Simulation summary

H$_{3}$PO$_{4}$-aided Si-O hydrolysis step in aqueous etching of Ti silicate (cluster model Si(OH)$_{3}$-OTi(OH)$_{3}$), explicit solvation by 3 further H2O, 1 mol dm⁻³ etchant, by an associative mechanism
functional: ωB97M-V/SMD//B3LYP-D4
remark: this method missed its lab check; includes the metal's uptake of water; the metal may hold too few waters; forms with a further bridge, which can be much lower, were left out
G(reactant complex) − G(separated reactants) at 25 °C: -28.1 kJ mol⁻¹
G$_{rel}$ of the 1st TS (Si–O formation with 2-fold H transfer, 25 °C, separated reactants as reference): 48.0 kJ mol⁻¹
free energy of the adduct intermediate relative to the isolated reactants at 25 °C: 41.9 kJ mol⁻¹
Gibbs free energy of TS2 (Si–O bond cleavage) relative to the separated reactants at 25 °C: 53.3 kJ mol⁻¹
G$_{rel}$ of the product complex (25 °C, reference: infinitely separated reactants): 1.6 kJ mol⁻¹

the aqueous cleavage of the Si-Si bond of SiHF-Si on an edge of a ten-atom cage cut from silicon and capped with H, as on a (100) face (a cluster model of silicon) by F⁻ with NH4⁺, 3 further explicit waters, etchant at 1 mol/L, its parts already together, associative path
functional: PBE0-D3(BJ)/SMD//B3LYP-D4
remark: this method missed its lab check
G(reactant complex) − G(separated reactants) at 25 °C: 19.0 kJ mol⁻¹
Gibbs free energy of the first intermediate (adduct) relative to the separated reactants at 25 °C: 12.7 kJ mol⁻¹
ΔG(separated reactants → Int2) at 25 °C, with the bond cleaved and a new substituent on the central atom: 58.5 kJ mol⁻¹
relative free energy ΔG of the bond-cleaved intermediate Int3 bearing a new group on the centre at 25 °C (separated reactants taken as zero): 62.2 kJ mol⁻¹
Gibbs free energy of the fourth transition state (H transfer) relative to the separated reactants at 25 °C: 63.6 kJ mol⁻¹
G$_{rel}$ of the product complex (25 °C, reference: infinitely separated reactants): -53.5 kJ mol⁻¹

splitting of GeH(SiH$_{3}$)$_{2}$-SiH$_{3}$ (model cluster for SiGe) at its Ge–Si bond by the HF$_{2}$⁻ anion together with the NH$_{4}$⁺ cation in aqueous medium, extra explicit H2O: 3, etchant: 1 mol/L, preassociated, pathway: direct, no adduct
functional: LC-ωPBE-D3(BJ)/SMD//B3LYP-D4
remark: this method missed its lab check
G(reactant complex) − G(separated reactants) at 25 °C: 23.0 kJ mol⁻¹
ΔG‡ relative to separated reactants (Ge-F forming, Ge-Si breaking, H transfer, 25 °C): 186.0 kJ mol⁻¹
G$_{rel}$ of the product complex (25 °C, reference: infinitely separated reactants): 31.6 kJ mol⁻¹

reaction of HF with AlCl2(H2O)–OAl(OH)2(H2O) (model compound for Al2O3) that cleaves the Al–O linkage in aqueous solution, 3 further explicit waters, etchant at 1 mol/L, a path on which the metal first binds the new group
functional: r2SCAN-D4/SMD//B3LYP-D4
remark: this method missed its lab check; includes the metal's uptake of water; the metal may hold too few waters; forms with a further bridge, which can be much lower, were left out
G(reactant complex) − G(separated reactants) at 25 °C: -43.5 kJ mol⁻¹
Gibbs energy of activation Δ‡G for TS1 measured from the isolated reactants (formation of the Al-F bond, 25 °C): -4.6 kJ mol⁻¹
intermediate free energy referenced to the free reactants (bond not yet broken, entering group other than water bonded to the metal, 25 °C): -57.3 kJ mol⁻¹
Gibbs free energy of TS2 (Al–O bond cleavage) relative to the separated reactants at 25 °C: -21.4 kJ mol⁻¹
G$_{rel}$ of the product complex (25 °C, reference: infinitely separated reactants): -46.8 kJ mol⁻¹

the aqueous cleavage of the Ge-O bond of Ge(OH)3-OSiH3 (a cluster model of SiGe's oxide) by HF, 1 further explicit water, etchant at 1 mol/L, associative path
functional: DLPNO-CCSD(T)/CBS//B3LYP-D4 plus ωB97M-V/SMD solvation
remark: this method missed its lab check
G(reactant complex) − G(separated reactants) at 25 °C: 26.5 kJ mol⁻¹
G$_{rel}$ of the 1st TS (Ge–F formation with 2-fold H transfer, 25 °C, separated reactants as reference): 59.2 kJ mol⁻¹
ΔG(separated reactants → TS2) at 25 °C with 2 H transfers in TS2: 60.1 kJ mol⁻¹
ΔG of the second intermediate vs. separated reactants (adduct, 25 °C): 32.8 kJ mol⁻¹
Gibbs energy ΔG of the Ge–O bond-breaking transition state TS3 at 25 °C referenced to infinitely separated reactants: 32.0 kJ mol⁻¹
G$_{rel}$ of the product complex (25 °C, reference: infinitely separated reactants): 21.0 kJ mol⁻¹

F⁻ attack on a Si(GeH$_{3}$)(OH)F-GeH$_{3}$ cluster representing SiGe with Si–Ge bond rupture in aqueous medium, explicit solvation by 3 further H2O, 1 mol dm⁻³ etchant, by an associative mechanism
functional: r2SCAN-D4/SMD//B3LYP-D4
remark: this method missed its lab check
G(reactant complex) − G(separated reactants) at 25 °C: 11.0 kJ mol⁻¹
Gibbs free energy of the first intermediate (adduct) relative to the separated reactants at 25 °C: 0.6 kJ mol⁻¹
Gibbs free energy of TS2 (Si–Ge bond cleavage) relative to the separated reactants at 25 °C: 23.6 kJ mol⁻¹
ΔG(separated reactants → Int2) at 25 °C, with the bond cleaved and a new substituent on the central atom: 7.4 kJ mol⁻¹
ΔG(TS3, H transfer) vs. separated reactants at 25 °C: 2.4 kJ mol⁻¹
G$_{rel}$ of the product complex (25 °C, reference: infinitely separated reactants): -91.3 kJ mol⁻¹

rupture of the silicon–carbon bond of the low-k organosilicate model compound Si(OH)$_{3}$-CH$_{3}$ by the OH⁻ anion in an aqueous medium, explicit solvation by 6 further H2O, 1 mol dm⁻³ etchant, by an associative mechanism
functional: r2SCAN-D4/SMD//B3LYP-D4
remark: this method missed its lab check
G(reactant complex) − G(separated reactants) at 25 °C: -15.7 kJ mol⁻¹
first transition-state free energy with respect to infinitely separated reactants (silicon–oxygen bond formation and hydrogen transfer, 25 °C): 52.7 kJ mol⁻¹
free energy of the adduct intermediate relative to the isolated reactants at 25 °C: 35.9 kJ mol⁻¹
Gibbs free energy of TS2 (Si–C bond cleavage with H transfer) relative to the separated reactants at 25 °C: 125.2 kJ mol⁻¹
G$_{rel}$ of the product complex (25 °C, reference: infinitely separated reactants): -107.4 kJ mol⁻¹

aqueous germanium–hydrogen bond oxidation in the GeH(SiH$_{3}$)$_{2}$–H cluster model of SiGe with H$_{2}$SO$_{5}$ as the oxidant, 3 extra explicit H2O, preassociated etchant at 1 mol/L, concerted oxidation
functional: r2SCAN-D4/SMD//B3LYP-D4
remark: this method missed its lab check
G(reactant complex) − G(separated reactants) at 25 °C: 35.5 kJ mol⁻¹
Gibbs energy barrier ΔG‡ from separated reactants, new Ge-O and H-O bonds, cleaved Ge-H and O-O bonds and H transfer, 25 °C: 71.0 kJ mol⁻¹
G$_{rel}$ of the product complex (25 °C, reference: infinitely separated reactants): -340.4 kJ mol⁻¹

Sc–N bond cleavage in ScF$_{2}$(H$_{2}$O)-NHSc(OH)$_{2}$(H$_{2}$O) (a cluster model of ScN) by H$_{3}$PO$_{4}$ in aqueous solution, 3 additional explicit water molecules, 1 M etchant, pathway in which the metal first binds the incoming group
functional: LC-ωPBE-D3(BJ)/SMD//B3LYP-D4
remark: this method missed its lab check; includes the metal's uptake of water; the metal may hold too few waters; forms with a further bridge, which can be much lower, were left out
G(reactant complex) − G(separated reactants) at 25 °C: -120.4 kJ mol⁻¹
Gibbs energy of activation Δ‡G for TS1 measured from the isolated reactants (formation of the Sc-O bond, 25 °C): -108.8 kJ mol⁻¹
intermediate free energy referenced to the free reactants (bond not yet broken, entering group other than water bonded to the metal, 25 °C): -147.4 kJ mol⁻¹
G(TS2) − G(separated reactants) for Sc–N bond breaking with H transfer at 25 °C: -89.6 kJ mol⁻¹
G$_{rel}$ of the product complex (25 °C, reference: infinitely separated reactants): -193.6 kJ mol⁻¹

Ge cluster model Ge(OH)$_{2}$F-GeH$_{3}$ undergoing Ge-Ge oxidation by HO$_{2}$⁻ in water, explicit solvation by 3 extra waters, 1 molar etchant, oxidation in more than one elementary step
functional: PBE0-D3(BJ)/SMD//B3LYP-D4
remark: this method missed its lab check
G(reactant complex) − G(separated reactants) at 25 °C: -1.0 kJ mol⁻¹
Gibbs energy of activation Δ‡G for TS1 measured from the isolated reactants (formation of the Ge-O bond, 25 °C): 13.5 kJ mol⁻¹
free energy of the adduct intermediate relative to the isolated reactants at 25 °C: -17.1 kJ mol⁻¹
TS2 free energy at 25 °C referenced to infinitely separated reactants (Ge-O bond making, Ge-Ge and O-O bond breaking): 45.3 kJ mol⁻¹
G$_{rel}$ of the product complex (25 °C, reference: infinitely separated reactants): -378.5 kJ mol⁻¹

the aqueous cleavage of the Si-H bond of SiH(GeH3)(OH)-H (a cluster model of SiGe) by HF, 3 further explicit waters, etchant at 1 mol/L, associative path
functional: PBE0-D3(BJ)/SMD//B3LYP-D4
remark: this method missed its lab check
G(reactant complex) − G(separated reactants) at 25 °C: 17.2 kJ mol⁻¹
free energy of the adduct intermediate relative to the isolated reactants at 25 °C: 56.1 kJ mol⁻¹
G(TS2) − G(separated reactants) for the Si–H bond-breaking and H-transfer step at 25 °C: 60.9 kJ mol⁻¹
G$_{rel}$ of the product complex (25 °C, reference: infinitely separated reactants): -63.7 kJ mol⁻¹

wet-etch step in which aqueous HF$_{2}$⁻ breaks the In-O bond of the In$_{2}$O$_{3}$ cluster model In(OH)$_{2}$(H$_{2}$O)-OIn(OH)$_{2}$(H$_{2}$O), 3 additional explicit water molecules, 1 M etchant, pathway in which the metal first binds the incoming group
functional: r2SCAN-D4/SMD//B3LYP-D4
remark: this method missed its lab check; includes the metal's uptake of water; the metal may hold too few waters; forms with a further bridge, which can be much lower, were left out
G(reactant complex) − G(separated reactants) at 25 °C: -77.6 kJ mol⁻¹
relative Gibbs free energy of TS1 (In-F bond making, In-O bond breaking, 25 °C, separated reactants = 0): -48.1 kJ mol⁻¹
ΔG(INT1) at 25 °C relative to separated reactants (scissile bond intact, incoming non-water ligand coordinated to the metal): -95.1 kJ mol⁻¹

the aqueous cleavage of the Al-N bond of AlCl2(H2O)-NH2 (a cluster model of AlN) by HBr, 3 further explicit waters, etchant at 1 mol/L, its parts already together, a path on which the metal first binds the new group
functional: LC-ωPBE-D3(BJ)/SMD//B3LYP-D4
remark: this method missed its lab check; includes the metal's uptake of water; the metal may hold too few waters
G(reactant complex) − G(separated reactants) at 25 °C: -38.8 kJ mol⁻¹
Gibbs energy of activation Δ‡G for TS1 measured from the isolated reactants (formation of the Al-Br bond, 25 °C): -5.9 kJ mol⁻¹
intermediate free energy referenced to the free reactants (bond not yet broken, entering group other than water bonded to the metal, 25 °C): -8.7 kJ mol⁻¹
G(TS2) − G(separated reactants) for Al–N bond breaking with H transfer at 25 °C: 54.8 kJ mol⁻¹
G$_{rel}$ of the product complex (25 °C, reference: infinitely separated reactants): -12.6 kJ mol⁻¹

the aqueous cleavage of the Si-N bond of SiCl(OH)2-NHSiH3 (a cluster model of nitride with leftover Cl) by HF2⁻ with NH4⁺, 3 further explicit waters, etchant at 1 mol/L, its parts already together, associative path
functional: PBE0-D3(BJ)/SMD//B3LYP-D4
remark: this method missed its lab check
G(reactant complex) − G(separated reactants) at 25 °C: 7.6 kJ mol⁻¹
first transition-state free energy with respect to infinitely separated reactants (silicon–fluorine bond formation and hydrogen transfer, 25 °C): 44.0 kJ mol⁻¹
Gibbs free energy of the first intermediate (adduct) relative to the separated reactants at 25 °C: 8.6 kJ mol⁻¹
ΔG(separated reactants → TS2) at 25 °C with 2 H transfers in TS2: 18.8 kJ mol⁻¹
ΔG of the second intermediate vs. separated reactants (adduct, 25 °C): -2.0 kJ mol⁻¹
Gibbs energy ΔG of the Si–N bond-breaking transition state TS3 at 25 °C referenced to infinitely separated reactants: 8.4 kJ mol⁻¹

the aqueous cleavage of the Si-Ge bond of Si(OH)F2-GeH3 (a cluster model of SiGe) by OH⁻, 3 further explicit waters, etchant at 1 mol/L, associative path
functional: ωB97M-V/C-PCM//B3LYP-D4
remark: this method missed its lab check
G(reactant complex) − G(separated reactants) at 25 °C: -39.5 kJ mol⁻¹
G$_{rel}$ of the 1st TS (Si–O formation with 2-fold H transfer, 25 °C, separated reactants as reference): 8.2 kJ mol⁻¹
Gibbs free energy of the first intermediate (adduct) relative to the separated reactants at 25 °C: -62.2 kJ mol⁻¹
Gibbs free energy of TS2 (Si–Ge bond cleavage) relative to the separated reactants at 25 °C: -33.5 kJ mol⁻¹
ΔG(separated reactants → Int2) at 25 °C, with the bond cleaved and a new substituent on the central atom: -64.5 kJ mol⁻¹
ΔG(TS3, H transfer) vs. separated reactants at 25 °C: -56.8 kJ mol⁻¹

the aqueous oxidation of the Si-Si bond of SiH2-SiH2 in the ring SiH2(SiH2)4 (a cluster model of amorphous silicon) by peracetic acid, 3 further explicit waters, etchant at 1 mol/L, multistep oxidation
functional: LC-ωPBE-D3(BJ)/SMD//B3LYP-D4
remark: this method missed its lab check
G(reactant complex) − G(separated reactants) at 25 °C: 21.1 kJ mol⁻¹
free energy of the adduct intermediate relative to the isolated reactants at 25 °C: 100.6 kJ mol⁻¹
relative Gibbs energy of TS2 at 25 °C (forming Si-O, breaking Si-Si and O-O, transferring H, separated reactants = 0): 122.0 kJ mol⁻¹
G$_{rel}$ of the product complex (25 °C, reference: infinitely separated reactants): -464.9 kJ mol⁻¹

the aqueous oxidation of the Si-Si bond of SiF3-SiH2SiH3 (a cluster model of silicon) by H2O2, 3 further explicit waters, etchant at 1 mol/L, multistep oxidation
functional: ωB97M-V/C-PCM//B3LYP-D4
remark: this method missed its lab check
G(reactant complex) − G(separated reactants) at 25 °C: 26.7 kJ mol⁻¹
Gibbs energy of activation Δ‡G for TS1 measured from the isolated reactants (formation of the Si-O bond, 25 °C): 33.8 kJ mol⁻¹
Gibbs free energy of the first intermediate (adduct) relative to the separated reactants at 25 °C: 27.1 kJ mol⁻¹
ΔG of the second intermediate vs. separated reactants (adduct, 25 °C): 42.6 kJ mol⁻¹
relative free energy of the third TS with respect to the separated reactants, Si-O forms, Si-Si breaks, O-O breaks and H transfers, 25 °C: 68.8 kJ mol⁻¹
G$_{rel}$ of the product complex (25 °C, reference: infinitely separated reactants): -502.8 kJ mol⁻¹

reaction in water of the HF$_{2}$⁻ anion with the silicon nitride model compound SiF$_{3}$-N(SiH$_{3}$)$_{2}$ to break the Si–N bond, explicit solvation by 6 further H2O, 1 mol dm⁻³ etchant, by an associative mechanism
functional: ωB97M-V/C-PCM//B3LYP-D4
remark: this method missed its lab check
G(reactant complex) − G(separated reactants) at 25 °C: 37.3 kJ mol⁻¹
Gibbs free energy of the first intermediate (adduct) relative to the separated reactants at 25 °C: -19.5 kJ mol⁻¹
Gibbs free energy of TS2 (Si–F bond formation with H transfer) relative to the separated reactants at 25 °C: 14.4 kJ mol⁻¹
ΔG of the second intermediate vs. separated reactants (adduct, 25 °C): -13.7 kJ mol⁻¹
ΔG(TS3, 2 H transfers) vs. separated reactants at 25 °C: 3.9 kJ mol⁻¹
Gibbs energy of the third reaction intermediate (adduct) minus the summed Gibbs energies of the individual reactants at 25 °C: -63.3 kJ mol⁻¹

wet-etch step in which aqueous OH⁻ breaks the Si-O bond of the SiO$_{2}$ cluster model SiF$_{3}$-OSi(OH)$_{3}$, explicit solvation by 4 further H2O, 1 mol dm⁻³ etchant, by an associative mechanism
functional: r2SCAN-D4/SMD//B3LYP-D4
remark: this method missed its lab check
G(reactant complex) − G(separated reactants) at 25 °C: -36.8 kJ mol⁻¹
Gibbs free energy of the first intermediate (adduct) relative to the separated reactants at 25 °C: -36.7 kJ mol⁻¹
ΔG(separated reactants → TS2) at 25 °C with 2 H transfers in TS2: -43.4 kJ mol⁻¹
ΔG of the second intermediate vs. separated reactants (adduct, 25 °C): -87.6 kJ mol⁻¹
ΔG(TS3, Si–O formation) vs. separated reactants at 25 °C: -51.8 kJ mol⁻¹
Gibbs energy of the third reaction intermediate (adduct) minus the summed Gibbs energies of the individual reactants at 25 °C: -60.3 kJ mol⁻¹

F⁻ attack on a Hf(OH)$_{3}$-OHf(OH)$_{3}$ cluster representing HfO$_{2}$ with Hf–O bond rupture in aqueous medium, 4 additional explicit water molecules, 1 M etchant, pathway in which the metal first binds the incoming group
functional: ωB97M-V/SMD//B3LYP-D4
remark: this method missed its lab check; includes the metal's uptake of water; the metal may hold too few waters; forms with a further bridge, which can be much lower, were left out
G(reactant complex) − G(separated reactants) at 25 °C: -106.0 kJ mol⁻¹
Gibbs energy of activation Δ‡G for TS1 measured from the isolated reactants (formation of the Hf-F bond, 25 °C): -78.6 kJ mol⁻¹
intermediate free energy referenced to the free reactants (bond not yet broken, entering group other than water bonded to the metal, 25 °C): -147.8 kJ mol⁻¹
Gibbs free energy of TS2 (Hf–O bond cleavage) relative to the separated reactants at 25 °C: -90.5 kJ mol⁻¹
G$_{rel}$ of the product complex (25 °C, reference: infinitely separated reactants): -126.2 kJ mol⁻¹

aqueous SiH$_{2}$(OH)-H + OH⁻ reaction (Si-H bond broken), explicit solvation by 3 further H2O, 1 mol dm⁻³ etchant, by an associative mechanism
functional: r2SCAN-D4/SMD//B3LYP-D4
remark: this method missed its lab check
G(reactant complex) − G(separated reactants) at 25 °C: -17.8 kJ mol⁻¹
first transition-state free energy with respect to infinitely separated reactants (silicon–oxygen bond formation and hydrogen transfer, 25 °C): 37.6 kJ mol⁻¹
Gibbs free energy of the first intermediate (adduct) relative to the separated reactants at 25 °C: 15.2 kJ mol⁻¹
Gibbs free energy of TS2 (Si–H bond cleavage) relative to the separated reactants at 25 °C: 37.5 kJ mol⁻¹
ΔG(separated reactants → Int2) at 25 °C, with the bond cleaved and a new substituent on the central atom: 2.5 kJ mol⁻¹
ΔG(TS3, H transfer) vs. separated reactants at 25 °C: -0.8 kJ mol⁻¹

wet-etch step in which aqueous HF$_{2}$⁻ breaks the Ge-Si bond of the SiGe cluster model GeH$_{2}$(SiH$_{3}$)-SiH$_{3}$, microsolvated by 2 additional H2O, c(etchant) = 1 mol/L, direct path without an adduct
functional: ωB97M-V/C-PCM//B3LYP-D4
remark: this method missed its lab check
G(reactant complex) − G(separated reactants) at 25 °C: 32.5 kJ mol⁻¹
ΔG‡ relative to separated reactants (Ge-F forming, Ge-Si breaking, H transfer, 25 °C): 161.3 kJ mol⁻¹
G$_{rel}$ of the product complex (25 °C, reference: infinitely separated reactants): 18.6 kJ mol⁻¹

aqueous reaction Si(NH$_{2}$)(OH)$_{2}$-NHSiH$_{3}$ + H$_{3}$PO$_{4}$ + H$_{3}$O⁺ (Si–N cleavage, silicon nitride cluster model), reactants plus 3 explicit H2O, preformed etchant complex conc. 1 M, associative mechanism
functional: ωB97M-V/SMD//B3LYP-D4
remark: this method missed its lab check
G(reactant complex) − G(separated reactants) at 25 °C: -30.1 kJ mol⁻¹
Gibbs energy of activation Δ‡G for TS1 measured from the isolated reactants (formation of the Si-O bond, 25 °C): -13.2 kJ mol⁻¹
Gibbs free energy of the first intermediate (adduct) relative to the separated reactants at 25 °C: -37.1 kJ mol⁻¹
Gibbs energy ΔG of transition state 2 (transfer of hydrogen) relative to the infinitely separated reactants at 25 °C: -19.2 kJ mol⁻¹
ΔG of the second intermediate vs. separated reactants (adduct, 25 °C): -51.7 kJ mol⁻¹
Gibbs energy ΔG of the Si–N bond-breaking transition state TS3 at 25 °C referenced to infinitely separated reactants: -34.9 kJ mol⁻¹

oxidation of the Si-Ge linkage of the cluster SiH$_{3}$-GeH$_{3}$, modelling SiGe, by aqueous CH₃COOOH in the presence of HF, 3 extra explicit H2O, preassociated etchant at 1 mol/L, concerted oxidation
functional: r2SCAN-D4/SMD//B3LYP-D4
remark: this method missed its lab check
G(reactant complex) − G(separated reactants) at 25 °C: 27.3 kJ mol⁻¹
TS free energy vs. isolated reactants (Si-O and Ge-O made, Si-Ge and O-O broken, with 2 H transfers) at 25 °C: 77.1 kJ mol⁻¹
G$_{rel}$ of the product complex (25 °C, reference: infinitely separated reactants): -396.8 kJ mol⁻¹

wet-etch step in which aqueous HF$_{2}$⁻ breaks the Ge-O bond of the GeO$_{2}$ cluster model Ge(OH)$_{3}$-OGe(OH)$_{3}$, 1 explicit waters beyond the reactants, c(etchant) = 1 mol/L, associative
functional: r2SCAN-D4/SMD//B3LYP-D4
remark: this method missed its lab check; with so few waters the separated reactants lie too high, so the etchant seems too reactive
G(reactant complex) − G(separated reactants) at 25 °C: -13.8 kJ mol⁻¹
Gibbs energy of activation Δ‡G for TS1 measured from the isolated reactants (formation of the Ge-F bond, 25 °C): 3.4 kJ mol⁻¹
Gibbs free energy of the first intermediate (adduct) relative to the separated reactants at 25 °C: -6.9 kJ mol⁻¹
ΔG of the second intermediate vs. separated reactants (adduct, 25 °C): -4.3 kJ mol⁻¹
Gibbs energy ΔG of the Ge–O bond-breaking transition state TS3 at 25 °C referenced to infinitely separated reactants: 7.5 kJ mol⁻¹
G$_{rel}$ of the product complex (25 °C, reference: infinitely separated reactants): -34.5 kJ mol⁻¹

OH⁻-induced rupture of the Si-O linkage in the SiH(GeH$_{3}$)$_{2}$-OH cluster (a model of SiGe) in aqueous solution, explicit solvation by 3 further H2O, 1 mol dm⁻³ etchant, by an associative mechanism
functional: LC-ωPBE-D3(BJ)/SMD//B3LYP-D4
remark: this method missed its lab check
G(reactant complex) − G(separated reactants) at 25 °C: -13.4 kJ mol⁻¹
Gibbs energy of activation Δ‡G for TS1 measured from the isolated reactants (formation of the Si-O bond, 25 °C): 41.9 kJ mol⁻¹
free energy of the adduct intermediate relative to the isolated reactants at 25 °C: 14.2 kJ mol⁻¹
G(TS2) − G(separated reactants) for Si–O bond breaking with H transfer at 25 °C: 45.0 kJ mol⁻¹
G$_{rel}$ of the product complex (25 °C, reference: infinitely separated reactants): -12.4 kJ mol⁻¹

acid hydrolysis of the Sn–O bond in the SnO$_{2}$ cluster model Sn(OH)$_{2}$F-OSn(OH)$_{3}$ by aqueous H$_{3}$O⁺, 3 more waters included explicitly, 1 mol dm⁻³ etchant, proceeds by hydrolysis
functional: PBE0-D3(BJ)/SMD//B3LYP-D4
remark: this method missed its lab check; includes the metal's uptake of water; the metal may hold too few waters; forms with a further bridge, which can be much lower, were left out
G(reactant complex) − G(separated reactants) at 25 °C: -88.4 kJ mol⁻¹
free energy change from the separate reactants to the Sn-O bond-breaking transition state at 25 °C: -40.9 kJ mol⁻¹

the aqueous cleavage of the Si-Ge bond of Si(GeH3)(OH)2-GeH3 (a cluster model of SiGe) by OH⁻, 1 further explicit water, etchant at 1 mol/L, associative path
functional: LC-ωPBE-D3(BJ)/SMD//B3LYP-D4
remark: this method missed its lab check; with so few waters the separated reactants lie too high, so the etchant seems too reactive
G(reactant complex) − G(separated reactants) at 25 °C: -22.7 kJ mol⁻¹
G$_{rel}$ of the 1st TS (Si–O formation with 2-fold H transfer, 25 °C, separated reactants as reference): 29.2 kJ mol⁻¹
Gibbs free energy of the first intermediate (adduct) relative to the separated reactants at 25 °C: -16.8 kJ mol⁻¹
Gibbs free energy of TS2 (Si–Ge bond cleavage) relative to the separated reactants at 25 °C: -10.8 kJ mol⁻¹
ΔG(separated reactants → Int2) at 25 °C, with the bond cleaved and a new substituent on the central atom: -50.3 kJ mol⁻¹
ΔG(TS3, H transfer) vs. separated reactants at 25 °C: -37.9 kJ mol⁻¹

reaction of H$_{3}$PO$_{4}$ with Ge(OH)$_{3}$–OSiH$_{3}$ (model compound for oxidized SiGe) that cleaves the Ge–O linkage in aqueous solution, explicit solvation by 2 further H2O, 1 mol dm⁻³ etchant, by an associative mechanism
functional: r2SCAN-D4/SMD//B3LYP-D4
remark: this method missed its lab check
G(reactant complex) − G(separated reactants) at 25 °C: 12.7 kJ mol⁻¹
Gibbs energy of activation Δ‡G for TS1 measured from the isolated reactants (formation of the Ge-O bond, 25 °C): 16.7 kJ mol⁻¹
Gibbs free energy of the first intermediate (adduct) relative to the separated reactants at 25 °C: 1.6 kJ mol⁻¹
ΔG of the second intermediate vs. separated reactants (adduct, 25 °C): 30.3 kJ mol⁻¹
Gibbs energy ΔG of the Ge–O bond-breaking transition state TS3 at 25 °C referenced to infinitely separated reactants: 35.6 kJ mol⁻¹
G$_{rel}$ of the product complex (25 °C, reference: infinitely separated reactants): 9.6 kJ mol⁻¹

the aqueous oxidation of the Si-Ge bond of SiH2(GeH3)-GeH3 (a cluster model of SiGe) by HO2⁻, 4 further explicit waters, etchant at 1 mol/L, multistep oxidation
functional: LC-ωPBE-D3(BJ)/SMD//B3LYP-D4
remark: this method missed its lab check
G(reactant complex) − G(separated reactants) at 25 °C: 19.5 kJ mol⁻¹
Gibbs energy of activation Δ‡G for TS1 measured from the isolated reactants (formation of the Si-O bond, 25 °C): 41.0 kJ mol⁻¹
free energy of the adduct intermediate relative to the isolated reactants at 25 °C: 30.1 kJ mol⁻¹
ΔG‡ of TS2 measured from the separated reactants at 25 °C (Ge–O formation with Si–Ge and O–O scission and H transfer): 75.3 kJ mol⁻¹
G$_{rel}$ of the product complex (25 °C, reference: infinitely separated reactants): -410.9 kJ mol⁻¹

hydrolytic cleavage of the Si-O bond in aqueous Si(CH$_{3}$)$_{3}$-OH (a cluster representing a low-k OSG dielectric), in neat water with 3 additional explicit waters, direct route without adduct formation
functional: ωB97M-V/C-PCM//B3LYP-D4
remark: this method missed its lab check
G(reactant complex) − G(separated reactants) at 25 °C: 16.4 kJ mol⁻¹
Gibbs energy at 25 °C of the activated complex (forming Si···O, breaking Si···O, transfer of 4 H) minus that of the isolated reactants: 161.6 kJ mol⁻¹
G$_{rel}$ of the product complex (25 °C, reference: infinitely separated reactants): 14.5 kJ mol⁻¹

aqueous-phase Si–N bond scission by F⁻/NH$_{4}$⁺ in the SiN_x model cluster Si(NH$_{2}$)$_{2}$(OH)-N(SiH$_{3}$)$_{2}$, reactants plus 3 explicit H2O, preformed etchant complex conc. 1 M, associative mechanism
functional: PBE0-D3(BJ)/SMD//B3LYP-D4
remark: this method missed its lab check
G(reactant complex) − G(separated reactants) at 25 °C: 2.9 kJ mol⁻¹
Gibbs energy of activation Δ‡G for TS1 measured from the isolated reactants (formation of the Si-F bond, 25 °C): 50.0 kJ mol⁻¹
Gibbs free energy of the first intermediate (adduct) relative to the separated reactants at 25 °C: -1.8 kJ mol⁻¹
Gibbs energy ΔG of transition state 2 (transfer of hydrogen) relative to the infinitely separated reactants at 25 °C: 33.5 kJ mol⁻¹
ΔG of the second intermediate vs. separated reactants (adduct, 25 °C): 23.5 kJ mol⁻¹
free energy of the third transition state (Si–O bond forming, hydrogen transfer) with respect to the isolated reactants at 25 °C: 52.0 kJ mol⁻¹